Co₂₅Pb₂ (space group No. 166), far configuration / PET-OMat-S (machine-learned potential) / interaction energy of the pair (negative for attraction) -0.078 eV